Computed values

According to DFT-r2SCAN, LaPd₄Zn₂Al in No. 166 has an orbital-resolved DOS at EF for La 5d (eV⁻¹ per La atom) of 0.85, an orbital-resolved DOS at EF for La 4f (eV⁻¹ per La atom) of 0.098, an orbital-resolved DOS at EF for Pd 4d (eV⁻¹ per Pd atom) of 0.15, an orbital-resolved DOS at EF for Zn 3d (eV⁻¹ per Zn atom) of 0.011 and an orbital-resolved DOS at EF for Al 3p (eV⁻¹ per Al atom) of 0.42.
At the DFT-r2SCAN level, MgRuP in No. 189 shows an orbital-resolved DOS at EF for Ru 4d (eV⁻¹ per Ru atom) of 0.49 and an orbital-resolved DOS at EF for P 3p (eV⁻¹ per P atom) of 0.27.
According to DFT-r2SCAN, SrCu4Ga4 in I4/m has an orbital-resolved DOS at EF for Sr 4d (eV⁻¹ per Sr atom) of 0.30, an orbital-resolved DOS at EF for Cu 3d (eV⁻¹ per Cu atom) of 0.038, an orbital-resolved DOS at EF for Ga 4s (eV⁻¹ per Ga atom) of 0.019 and an orbital-resolved DOS at EF for Ga 4p (eV⁻¹ per Ga atom) of 0.18.
At the r2SCAN+U level, CeYb(PO₄)₂ in No. 5 shows an orbital-resolved DOS at EF for Ce 5d (eV⁻¹ per Ce atom) of 0.012, an orbital-resolved DOS at EF for Ce 4f (eV⁻¹ per Ce atom) of 4.83, an orbital-resolved DOS at EF for Yb 5d (eV⁻¹ per Yb atom) of 0.015, an orbital-resolved DOS at EF for Yb 4f (eV⁻¹ per Yb atom) of 4.70, an orbital-resolved DOS at EF for P 3p (eV⁻¹ per P atom) of 0.003 and an orbital-resolved DOS at EF for O 2p (eV⁻¹ per O atom) of 0.028.
According to DFT-r2SCAN, Hf₃CrB₇ in No. 63 has an orbital-resolved DOS at EF for Hf 5d (eV⁻¹ per Hf atom) of 0.25, an orbital-resolved DOS at EF for Cr 3d (eV⁻¹ per Cr atom) of 0.55 and an orbital-resolved DOS at EF for B 2p (eV⁻¹ per B atom) of 0.046.
At the DFT-r2SCAN level, Y5AuZn4 in P4/mmm shows an orbital-resolved DOS at EF for Y 4d (eV⁻¹ per Y atom) of 1.22, an orbital-resolved DOS at EF for Au 5d (eV⁻¹ per Au atom) of 0.064 and an orbital-resolved DOS at EF for Zn 3d (eV⁻¹ per Zn atom) of 0.022.
At the DFT-r2SCAN level, MgZnAl₃ in No. 11 shows an orbital-resolved DOS at EF for Zn 3d (eV⁻¹ per Zn atom) of 0.015 and an orbital-resolved DOS at EF for Al 3p (eV⁻¹ per Al atom) of 0.32.
According to DFT-r2SCAN, CaLaAl₂Si₂ in No. 164 has an orbital-resolved DOS at EF for Ca 3d (eV⁻¹ per Ca atom) of 0.56, an orbital-resolved DOS at EF for La 5d (eV⁻¹ per La atom) of 0.77, an orbital-resolved DOS at EF for La 4f (eV⁻¹ per La atom) of 0.096, an orbital-resolved DOS at EF for Al 3p (eV⁻¹ per Al atom) of 0.25 and an orbital-resolved DOS at EF for Si 3p (eV⁻¹ per Si atom) of 0.15.